Q: What does a collision-limit estimate on CCSD(T)//PBE0-D3(BJ) give for the gas-phase reaction BCl3(NHMe2) → BCl3 + HNMe2 (remark: not checked against measurements)?
A: The log10 of an upper bound on the high-pressure rate constant in s⁻¹ (200 °C) is 3.7, the log10 of an upper bound on the high-pressure rate constant in s⁻¹ (300 °C) is 6.3 and the log10 of an upper bound on the high-pressure rate constant in s⁻¹ (400 °C) is 8.1.